Computed values

Formula & Space group & System & Functional & Remark & Calculated band gap E$_{g}$ [eV] & measured \\
\hline
BaTiO3 & R-3 & - & DFT (LDA) & - & 3.47 & BaTiO3 (tetragonal, P4mm): band gap = 3.26 eV (298 K) \\
YRu$_{2}$GeSi & No. 107 & +3% biaxial strain in the (001) plane, other dimensions held & HSE12+SOC & - & 0.00 & - \\
tetragonal LuSb₂O₄Cl & P4/mmm & under biaxial strain of +1.6% in the (100) plane & DFT-PBEsol & doubtful: two programs disagree under PBEsol & 0.81 & - \\
Cs$_{2}$InBr$_{5}$ & No. 123 & - & DFT-HSE06 & - & 3.08 & - \\
Cu7AgO4 & C2/m & - & HSEsol & - & 1.80 & - \\
BaTiP$_{2}$O$_{8}$ & No. 164 & - & DFT-PBEsol & - & 2.45 & BaTiP2O8 (phase not stated): band gap = 3.8 eV (298 K) \\
CuAu-ordered CuAlS$_{2}$ & - & at 3 GPa & sX-LDA & - & 2.88 & CuAlS2 (I-42d) at ambient pressure: band gap = 3.45 eV \\
ordered CaS$_{0.25}$Se$_{0.75}$ & No. 65 & -1.2% biaxial strain in the (001) plane & LMBJ & - & 2.90 & - \\
TiCrNiAl & No. 216 & - & DFT-HSE06 & - & 0.21 & - \\
MgCd$_{2}$O$_{3}$ & No. 164 & +0.75% biaxial strain in the (0001) plane & DFT-PBEsol & - & 0.57 & - \\
LiICl2 & P63/mmc & - & r2SCANh+SOC & - & 1.43 & - \\
TaSe$_{4}$ & No. 124 & - & MN12-SX & - & 0.00 & - \\
VFeSb & F-43m & +1.5% uniaxial strain along [001] & PBEsol0 & - & 2.00 & - \\
Sc$_{2}$PbHfO$_{6}$ & No. 146 & - & MS2 & - & 3.21 & - \\
BaIn$_{2}$AgZn & No. 107 & - & DFT-r2SCAN & - & 0.00 & - \\
delta-MoN & No. 186 & - & DFT-HSE06 & - & 0.00 & band gap = 0 eV (hexagonal, ordered, a metal, no gap) \\